DFT results

r2SCAN+rVV10 predicts that a 5-layer stack of MoS2 in AbA BaB CbC BcB CbC stacking (site order: bottom to top, uppercase = anion) (remark: not checked against measurements) has an E_VBM(Γ) − E_vac (top side) of -5.502 eV, a share of the VBM partial charge density in layer 1 from the bottom of 10 %, a share of the VBM partial charge density in layer 2 from the bottom of 38 %, a share of the VBM partial charge density in layer 3 from the bottom of 35 %, a share of the VBM partial charge density in layer 4 from the bottom of 15 % and a share of the VBM partial charge density in layer 5 from the bottom of 2 %. optB86b-vdW predicts that a 5-layer stack of WS2 in AbA BcB CaC BcB AbA stacking (site order: bottom to top, uppercase = anion) (remark: not checked against measurements) has a vacuum-aligned VBM (upper-side vacuum) of -5.248 eV and a CB edge position vs. top vacuum level of -4.142 eV. r2SCAN+rVV10 gives a 5-layer stack of BN in Ab Bc Ab Bc Cb stacking (site order: bottom to top, uppercase = anion) (remark: not checked against measurements) a vacuum-aligned VBM at K (upper-side vacuum) of -5.972 eV, a share of the VBM partial charge density in layer 1 from the bottom of 98 %, a share of the VBM partial charge density in layer 2 from the bottom of 0.00 %, a share of the VBM partial charge density in layer 3 from the bottom of 2 %, a share of the VBM partial charge density in layer 4 from the bottom of 0.00 % and a share of the VBM partial charge density in layer 5 from the bottom of 0.00 %.